Simulation summary

r²SCAN+rVV10 shifted to the HSE06 gap run on C16H10CoN12 in C2/m finished: refractive index for 589 nm light polarised parallel to the b-axis = 1.69, refractive index at 589 nm in a direction 35° from the a axis = 1.72, index of refraction at 589 nm for light polarized 10° from the c-axis = 1.82
r²SCAN+rVV10 shifted to the HSE06 gap run on Ge1 K1 S2 Se1 Tl1 in #2 finished: refractive index at 589 nm in a direction 6° from the a axis = 2.42, refractive index n at 39° from [010] (λ = 589 nm) = 2.57, index of refraction at 589 nm for light polarized 34° from the c-axis = 2.72
r²SCAN shifted to the HSE06 gap run on Cd1 Mn1 O8 Pa2 in #5 finished: index of refraction at 589 nm for light polarized 53° from the c-axis = 2.43, refractive index for 589 nm light polarised parallel to the b-axis = 2.44, refractive index at 589 nm in a direction 12° from the a axis = 2.53
r²SCAN+rVV10 shifted to the HSE06 gap run on C2 F1 K1 O6 Pb2 in #194 finished: n(E ⊥ c) at 589 nm = 2.00, refractive index along the c axis at 589 nm = 1.78
r²SCAN shifted to the HSE06 gap run on NaCeP2S6 in P-1 finished: refractive index n at 47° from [010] (λ = 589 nm) = 2.03, refractive index at 589 nm in a direction 40° from the a axis = 2.10, index of refraction at 589 nm for light polarized 34° from the c-axis = 2.19
r²SCAN shifted to the HSE06 gap run on Cs1 Cu3 Lu2 Se5 in #63 finished: RI at 589 nm (along a) = 2.94, refractive index for 589 nm light polarised parallel to the b-axis = 2.95, refractive index along the c axis at 589 nm = 3.12
r²SCAN+rVV10 shifted to the HSE06 gap run on Am1 I2 O8 in #14 finished: refractive index at 589 nm in a direction 56° from the a axis = 2.06, index of refraction at 589 nm for light polarized 28° from the c-axis = 2.23, refractive index for 589 nm light polarised parallel to the b-axis = 2.25
r²SCAN shifted to the HSE06 gap run on Ca1 O4 Ru1 in #2 finished: refractive index n at 44° from [010] (λ = 589 nm) = 2.42, index of refraction at 589 nm for light polarized 36° from the c-axis = 2.49, refractive index at 589 nm in a direction 13° from the a axis = 2.67
r²SCAN shifted to the HSE06 gap + spin-orbit coupling run on Bi1 Ca2 Cl8 Na1 in #10 finished: index of refraction at 589 nm for light polarized 33° from the c-axis = 1.89, refractive index at 589 nm in a direction 32° from the a axis = 1.90, refractive index for 589 nm light polarised parallel to the b-axis = 1.93
r²SCAN+U+rVV10 shifted to the HSE06 gap run on Cl6 Cs3 Mn1 in #139 finished: n(E ⊥ c) at 589 nm = 1.85, refractive index along the c axis at 589 nm = 1.65
r²SCAN+U shifted to the HSE06 gap run on Ca3 Cr2 O14 Si4 in #15 finished: refractive index at 589 nm in a direction 17° from the a axis = 1.75, refractive index for 589 nm light polarised parallel to the b-axis = 1.76, index of refraction at 589 nm for light polarized 17° from the c-axis = 1.79
r²SCAN+rVV10 shifted to the HSE06 gap run on Na3 Sc1 Te6 U2 in #12 finished: refractive index n at 31° from [010] (λ = 589 nm) = 1.83, refractive index at 589 nm in a direction 31° from the a axis = 2.20, 589 nm index of refraction with vibration direction nearly normal to (001) = 2.64
r²SCAN shifted to the HSE06 gap run on Cl1 La1 O4 S1 in #14 finished: refractive index at 589 nm in a direction 27° from the a axis = 1.75, index of refraction at 589 nm for light polarized 51° from the c-axis = 1.75, refractive index for 589 nm light polarised parallel to the b-axis = 1.78
r²SCAN+rVV10 shifted to the HSE06 gap run on H2 I1 Nd1 in #166 finished: n(E ⊥ c) at 589 nm = 2.64, refractive index along the c axis at 589 nm = 2.47
r²SCAN shifted to the HSE06 gap run on Al2 Au1 Cu1 Se4 in #121 finished: n(E ⊥ c) at 589 nm = 2.77, refractive index along the c axis at 589 nm = 3.02
r²SCAN shifted to the HSE06 gap + spin-orbit coupling run on Cl6 Na1 Th1 Tl1 in #163 finished: n(E ⊥ c) at 589 nm = 1.76, refractive index along the c axis at 589 nm = 1.75
r²SCAN+rVV10 shifted to the HSE06 gap run on C12H8N2O5 in #15 finished: refractive index at 589 nm in a direction 29° from the a axis = 1.63, refractive index for 589 nm light polarised parallel to the b-axis = 1.99, index of refraction at 589 nm for light polarized 31° from the c-axis = 2.41
r²SCAN+U+rVV10 shifted to the HSE06 gap run on Cl8 Mn1 Tl2 U1 in #10 finished: refractive index at 589 nm in a direction 34° from the a axis = 1.82, refractive index for 589 nm light polarised parallel to the b-axis = 1.89, index of refraction at 589 nm for light polarized 34° from the c-axis = 1.95
r²SCAN+rVV10 shifted to the HSE06 gap run on Br3 Cl1 Ge2 in #12 finished: refractive index at 589 nm in a direction 9° from the a axis = 2.24, 589 nm index of refraction with vibration direction nearly normal to (001) = 2.42, refractive index for 589 nm light polarised parallel to the b-axis = 2.47
r²SCAN+rVV10 shifted to the HSE06 gap run on Hg2P2Se6 in C2/c finished: refractive index at 589 nm normal to the ab plane = 2.94, RI at 589 nm (along a) = 3.56, refractive index for 589 nm light polarised parallel to the b-axis = 3.61
r²SCAN shifted to the HSE06 gap run on Ba1 Cd1 La2 O5 in #140 finished: n(E ⊥ c) at 589 nm = 2.10, refractive index along the c axis at 589 nm = 2.11
r²SCAN+rVV10 shifted to the HSE06 gap run on Ca4Mg[B4O6(OH)6](CO3)2 in C2/m finished: refractive index at 589 nm in a direction 46° from the a axis = 1.60, index of refraction at 589 nm for light polarized 35° from the c-axis = 1.67, refractive index for 589 nm light polarised parallel to the b-axis = 1.68
r²SCAN+rVV10 shifted to the HSE06 gap run on Cl4 Li1 Pd1 in #14 finished: refractive index along the c axis at 589 nm = 2.50, RI (589 nm, ⊥ bc plane) = 2.66, refractive index for 589 nm light polarised parallel to the b-axis = 4.56
r²SCAN shifted to the HSE06 gap + spin-orbit coupling run on Mg1 Te2 Zn1 in #156 finished: n(E ⊥ c) at 589 nm = 2.76, refractive index along the c axis at 589 nm = 2.71